Computed values

scandium mononitride (No. 225), +2% uniaxial strain parallel to [111] by LDA -> lattice constant a 4.447 Å, mass per unit volume 4.455 g/cm³, mean distance to the closest neighbouring atom 2.224 Å, shortest N–neighbor distance in the first coordination shell 2.224 Å, maximum distance from N to its first-shell neighbors 2.224 Å, mean transverse normal strain -0.365 % [experiment: unstrained ScN (NaCl type, Fm-3m): a = 4.505 Å; unstrained ScN (cubic, Fm-3m): density 4.21 g/cm³ (theoretical (fully dense) density)]
ordered Ga0.5Al0.5Sb (No. 115) by PBEsol -> lattice constant a 4.338 Å, unit-cell edge length c 6.121 Å, mass per unit volume 4.904 g/cm³, mean distance to the closest neighbouring atom 2.653 Å
ordered Al0.5In0.5 (No. 123), +3% uniaxial strain parallel to [001] by PBE -> lattice constant a 3.175 Å, unit-cell edge length c 4.424 Å, mass per unit volume 5.279 g/cm³, mean distance to the closest neighbouring atom 3.152 Å, shortest Al–neighbor distance in the first coordination shell 3.152 Å, maximum distance from Al to its first-shell neighbors 3.175 Å
NaAu3S2 (C2/m), at 1.5 GPa by r2SCAN -> lattice constant a 16.55 Å, b-axis length 4.377 Å, unit-cell edge length c 8.193 Å, mass per unit volume 8.530 g/cm³, mean distance to the closest neighbouring atom 2.403 Å, shortest S–neighbor distance in the first coordination shell 2.310 Å
PdKCsBr4 (No. 47) by PBE -> lattice constant a 4.663 Å, b-axis length 7.509 Å, unit-cell edge length c 8.082 Å, mass per unit volume 3.509 g/cm³, mean distance to the closest neighbouring atom 2.802 Å, shortest K–neighbor distance in the first coordination shell 3.519 Å
ordered W0.5Mo0.5S2, 2D slab, -0.75% in-plane uniaxial strain perpendicular to the shortest lattice vector by PBE -> lattice constant a 3.195 Å, b-axis length 5.486 Å, mean distance to the closest neighbouring atom 2.412 Å, thickness excluding van der Waals radii 3.139 Å, shortest S–neighbor distance in the first coordination shell 2.407 Å, maximum distance from S to its first-shell neighbors 2.420 Å
Nb2TaZrHfN5 (No. 44) by PBE -> lattice constant a 3.159 Å, b-axis length 4.452 Å, unit-cell edge length c 15.98 Å, mass per unit volume 10.44 g/cm³, mean distance to the closest neighbouring atom 2.213 Å
monoclinic gallia, (001) biaxial strain, ε = +2.4% by PBEsol -> lattice constant a 12.57 Å, b-axis length 3.123 Å, unit-cell edge length c 5.741 Å, mass per unit volume 5.697 g/cm³, mean distance to the closest neighbouring atom 1.879 Å, shortest O–neighbor distance in the first coordination shell 1.843 Å [experiment: Ga2O3 (C2/m): a = 4.982, c = 13.433 Å (298 K, on the paper's own axes); unstrained Ga2O3 (beta, C2/m): density 5.88 g/cm³]